- a free-standing (110) film of 8 cation layers cut from polar orthorhombic (Pca21) Hf0.5Zr0.5O2, polar axis c, Hf and Zr in alternate planes, with 3 × (O added as a peroxide) on each face per 37 Å² cell: r²SCAN+rVV10 (remark: not checked against measurements) bulk-normalized polar displacement at the slab center (component along the bulk polarization) 96 %, magnitude of the in-plane cation off-centering relative to the anions at the slab center 0.277 angstrom, magnitude of the out-of-plane cation–anion polar displacement at the film center 0.002 angstrom
- vacuum-separated HfO₂ (100) slab containing 6 cation planes and constructed from the non-centrosymmetric orthorhombic structure (space group Pca2_1), bare 1×2 slab, polar axis along c: r²SCAN+rVV10 (remark: not checked against measurements) bulk-normalized polar displacement at the slab center (component along the bulk polarization) 86 %, magnitude of the in-plane cation off-centering relative to the anions at the slab center 0.248 angstrom, magnitude of the out-of-plane cation–anion polar displacement at the film center 0.000 angstrom